Simulation summary

Crystal; Space group; System; Functional; Remark; Result
PdAu4In; C2/m, #12; (100)-oriented surface, 4.3 Å thin film; MVS; doubtful; density of states N(E) averaged over approximately EF ± 0.2 eV 0.367 states/eV per atom
Cr3Mn4; I4/mmm, #139; (001)-oriented surface, 9.7 Å thin film; PBEsol; -; density of states N(E) averaged over approximately EF ± 0.2 eV 1.259 states/eV per atom
Hf2Mo3Si4; P21/c, #14; (010)-oriented surface, 10.0 Å thin film; r2SCAN; -; density of states N(E) averaged over approximately EF ± 0.2 eV 0.485 states/eV per atom
Ta5Mo4Pt; P4/mmm; (101) surface, 6.3 Å film; optB88-vdW; doubtful; density of states N(E) averaged over approximately EF ± 0.2 eV 0.880 states/eV per atom
V8Co; I4/mmm, #139; (110)-oriented surface, 12.3 Å thin film; r2SCAN+rVV10; -; density of states N(E) averaged over approximately EF ± 0.2 eV 1.080 states/eV per atom
MgZr; -; (001) surface slab, t_film ≈ 10 Å, surface ∥ parent {100}_cubic, outermost Mg → Cd; LDA; -; density of states N(E) averaged over approximately EF ± 0.2 eV 1.250 states/eV per atom
PdNiGe2; P21/m; -; HISS; -; density of states N(E) averaged over approximately EF ± 0.2 eV 0.239 states/eV per atom
Sc3RuPt2; P-3m1, #164; -; HSE06; -; density of states N(E) averaged over approximately EF ± 0.2 eV 0.503 states/eV per atom
ZrNiGe; Pnma, #62; (100)-oriented surface, 13.0 Å thin film; GAM; -; density of states N(E) averaged over approximately EF ± 0.2 eV 0.608 states/eV per atom
Sc3RuRh2Ga3; P-62m; (10-10) surface, 12.6 Å film; r2SCAN+SOC; -; density of states N(E) averaged over approximately EF ± 0.2 eV 0.584 states/eV per atom
PdZnIn4; P4/mmm, #123; (101)-oriented surface, 3.7 Å thin film; HSE06; doubtful; density of states N(E) averaged over approximately EF ± 0.2 eV 0.358 states/eV per atom
SrNiAl2; R3m, #160; (11-20)-oriented surface, 8.4 Å thin film; r2SCAN; doubtful; density of states N(E) averaged over approximately EF ± 0.2 eV 0.530 states/eV per atom
TaCo8; I4/mmm, #139; (110)-oriented surface, 10.6 Å thin film; LDA; -; "density of states N(E) averaged over approximately EF ± 0.2 eV 1.340 states/eV per atom; electron spin polarization in an energy window around EF -68.15 %; largest on-site spin moment 1.503 μB"
CaY5Ru4; P4/mmm, #123; -; optB88-vdW; -; density of states N(E) averaged over approximately EF ± 0.2 eV 0.624 states/eV per atom
Ba4PdCuZn2; P-6m2, #187; (11-20)-oriented surface, 6.7 Å thin film; r2SCAN; doubtful; density of states N(E) averaged over approximately EF ± 0.2 eV 0.909 states/eV per atom
Ta3Mo; P21/m, #11; -; BEEF-vdW; -; density of states N(E) averaged over approximately EF ± 0.2 eV 0.914 states/eV per atom
Ir2NiCu2Al5; Amm2, #38; -; HSE06; -; density of states N(E) averaged over approximately EF ± 0.2 eV 0.189 states/eV per atom
LaFe2Si; R3m; (11-20) surface, 7.8 Å film; PBEsol; -; "density of states N(E) averaged over approximately EF ± 0.2 eV 0.983 states/eV per atom; electron spin polarization in an energy window around EF -0.88 %; largest on-site spin moment 1.796 μB"
LaZn4; Cmcm; (110) surface, 10.6 Å film; HISS; -; density of states N(E) averaged over approximately EF ± 0.2 eV 0.497 states/eV per atom
CaRhCoP2; I-4m2, #119; (100)-oriented surface, 5.8 Å thin film; optPBE-vdW; -; "density of states N(E) averaged over approximately EF ± 0.2 eV 0.531 states/eV per atom; largest on-site spin moment 0.000 μB"
SbSe2; R-3m, #166; two-dimensional (2D) nanosheet, 1L; r2SCAN-L; -; density of states N(E) averaged over approximately EF ± 0.2 eV 0.683 states/eV per atom
Sc4TiN4; I4/m; -; WC; -; density of states N(E) averaged over approximately EF ± 0.2 eV 0.383 states/eV per atom
MnAgAl2; P4/mmm, #123; (110)-oriented surface, 5.9 Å thin film; LDA; doubtful; "density of states N(E) averaged over approximately EF ± 0.2 eV 0.622 states/eV per atom; electron spin polarization in an energy window around EF -35.31 %"
CaLa2P; R-3m, #166; (11-20)-oriented surface, 4.0 Å thin film; PBEsol; -; density of states N(E) averaged over approximately EF ± 0.2 eV 1.665 states/eV per atom
Ba5Mg; C2/m; (100) surface, 13.6 Å film; r2SCAN; -; density of states N(E) averaged over approximately EF ± 0.2 eV 1.611 states/eV per atom
Sc8Ta; I4/mmm, #139; (001)-oriented surface, 4.5 Å thin film; r2SCAN+SOC; -; density of states N(E) averaged over approximately EF ± 0.2 eV 1.966 states/eV per atom
Sc3Ru2NiSn3; P-62m, #189; (10-10)-oriented surface, 19.2 Å thin film; PBEsol; -; density of states N(E) averaged over approximately EF ± 0.2 eV 0.772 states/eV per atom
Ti3GaAl2; C2/m; -; PBEsol; -; density of states N(E) averaged over approximately EF ± 0.2 eV 0.857 states/eV per atom
Ni3Ti-type ZrPd3; -; (0001)-oriented surface, 11.5 Å thin film; r2SCAN; -; density of states N(E) averaged over approximately EF ± 0.2 eV 0.193 states/eV per atom
Ba6PdAg5; Cmmm, #65; (100)-oriented surface, 8.4 Å thin film; HISS; -; density of states N(E) averaged over approximately EF ± 0.2 eV 0.704 states/eV per atom
Mg2Ag2In; -; (100) surface slab, around 8 Å in thickness, indices relative to the ordered structure's axes, outermost Ag exchanged for Cu; HSE06; doubtful; density of states N(E) averaged over approximately EF ± 0.2 eV 0.327 states/eV per atom
LiNbO3-type LiReO3; -; (11-20)-oriented surface, 7.6 Å thin film; r2SCAN; -; density of states N(E) averaged over approximately EF ± 0.2 eV 0.339 states/eV per atom